Computed values

Q: What does DFT (r2SCAN) give for hexagonal RbY2TlSe4 [No. 187]?
A: The hole effective mass mh* harmonically averaged over directions is 0.752 mₑ.

Q: What does r²SCAN+D3(BJ) give for cubic Cd6HfO8 [No. 225]?
A: The hole effective mass mh* harmonically averaged over directions is 0.863 mₑ.

Q: What does TASK give for rhombohedral LuMgPO [No. 166]?
A: The hole effective mass mh* harmonically averaged over directions is 0.649 mₑ.

Q: What does DFT (r2SCAN) give for tetragonal MgSrZn2O4 [No. 121]?
A: The hole effective mass mh* harmonically averaged over directions is 1.834 mₑ.

Q: What does hybrid DFT (HSE06) give for triclinic AgCuCdGeSe3S [No. 1]?
A: The hole effective mass mh* harmonically averaged over directions is 0.290 mₑ and the enthalpy of mixing ΔH_mix from the I-4 end members AgCuCdGeSe4 and AgCuCdGeS4 is 2.618 meV per atom.

Q: What does BLYP give for monoclinic Ba2PdPtH8 [No. 12] (remark: doubtful)?
A: The hole effective mass mh* harmonically averaged over directions is 1.666 mₑ.

Q: What does DFT (PBEsol) give for monoclinic K2Cd2SnTe4 [No. 12] (remark: doubtful)?
A: The hole effective mass mh* harmonically averaged over directions is 0.531 mₑ.

Q: What does DFT (r2SCAN) give for orthorhombic Ba4SbBr5 [No. 71]?
A: The hole effective mass mh* harmonically averaged over directions is 0.723 mₑ and the highest phonon frequency at q = 0 for the cell used in the calculation is 128.0 cm-1.

Task: estimate the rMGGAC result for monoclinic Mg5ZnS2Te4 [No. 8].
Answer: hole effective mass mh* harmonically averaged over directions 0.748 mₑ

Task: estimate the hybrid DFT (HSE06) result for trigonal KGeO6I [No. 149] (remark: doubtful).
Answer: hole effective mass mh* harmonically averaged over directions 4.577 mₑ

Task: estimate the DFT (PBEsol) result for tetragonal Na2MnSnTe4 [No. 81] (remark: doubtful).
Answer: hole effective mass mh* harmonically averaged over directions 5.135 mₑ

Task: estimate the r²SCAN+rVV10+SOC result for orthorhombic AuAlSe2 [No. 49].
Answer: hole effective mass mh* harmonically averaged over directions 0.317 mₑ